Calculated properties

Calculations on the aqueous equilibrium [Ru(OH)4(H2O)2] + C3H4O4 ⇌ [RuO(C3H2O4)(H2O)3] + 2 H2O (ligand, in any protonation state: malonate) with ωB97M-V/C-PCM//B3LYP-D4 with no outer waters (remark: not checked against measurements, and ωB97M-V/SMD's mean absolute error on binding constants is 9.3 log units) yield a log10 of the equilibrium constant at 25 °C of 9.8.